Computed values

DFT-r2SCAN predicts that Tl2CuAsO4 [P2_1/c, no. 14] has a volume of 17 Å³/atom. r²SCAN+rVV10 gives C10H12N4OS [P-1, no. 2] a quadrupole coupling size (S) of 37.3 MHz and a highest NQR line (S) of 19.1 MHz. r²SCAN+rVV10 gives Hg3SnTe2F6 [P-3m1, no. 164] a formation energy of -1.7 eV/atom. r²SCAN+U+rVV10 gives Cs2KMn2Br7 [I4/mmm, no. 139] a mean electron effective mass of 0.43 m_e.